First-principles data

indium oxide (In3O4) [#227] was studied in Boltzmann equation in r2SCAN, where its r2SCAN Boltzmann-equation mean phonon linewidth relative to frequency at 300 K equals 14.56 %. Within DD-r2SCANH, K2MgO2 [Ibam] is found to have a calculated E_gap of 6.24 eV. sodium molybdenum selenide (NaMo6Se8) [#148] was studied in r2SCAN, where its formation energy from the elements equals -0.71 eV atom⁻¹. Tl2HfSeS2 [#11] was studied in r2SCAN+rVV10, where its formation energy from the elements equals -1.13 eV atom⁻¹. Within r2SCAN, Ta2Ni3S8 [Pbam] is found to have a ρ_calc of 5.37 g/cc, an energy above the convex hull of competing phases of -33 meV/atom and an energy of cohesion of 4.99 eV atom⁻¹. NiZn3 [I4/mmm] was studied in r2SCAN, where its phonon-limited resistivity at 300 K along the most conductive direction (r2SCAN, with any spin-orbit correction) equals 7.72 uOhm cm. Within Eliashberg theory (on r2SCAN's linear response, with PBEsol's spin-orbit correction), the Na-Au-Sn compound Na2Au2Sn [#15] is found to have a λ⟨ω²⟩ (r2SCAN, with any SOC correction) of 38 meV² and a logarithmic average phonon frequency ω_log in r2SCAN, including any spin-orbit correction of 4.9 meV. α-LiAlH4 [P21/c] was studied in r2SCAN, where its formation energy from the elements equals -0.20 eV atom⁻¹. Experimentally, LiAlH4 (P21/c) has a formation enthalpy of -0.202 eV/atom (monoclinic, 298.15 K). yttrium nickel antimonide (Y5Ni2Sb) [#140] was studied in PBEsol, where its total magnetic moment per atom equals 0.00 μB per atom. A (0001)-oriented surface of Y-Mg-Zn compound Y2MgZn3 [#164] was studied in r2SCAN, where its specific surface energy equals 1.20 J/m2. Within HSE06, on the structure from r2SCAN, of the electrons alone, at long wavelengths, strontium vanadium oxide (SrV4O9) [#85] is found to have a refraction index of 1.875 and a birefringence of 0.009. silver magnesium gallium sulfide (AgMg2GaS4) [#121] was studied in r2SCAN+rVV10, where its average volume per atom equals 21.9 Å^3/atom. V4AlSiC2 [#187] was studied in r2SCAN, where its G equals 134 GPa and its elastic modulus (E) equals 328 GPa. A (0 1 2)-oriented surface of Y-Mg-Pd compound YMg4Pd [#51] was studied in r2SCAN, where its specific surface energy equals 1.06 J/m2. Within r2SCAN+rVV10, Sr3AsP2 [P-62m] is found to have a total magnetic moment per atom of 0.00 μB per atom. A (1 0 0)-oriented surface of perovskite terbium manganite was studied in r2SCAN (remark: 4f levels left out), where its ionisation energy equals 4.70 eV.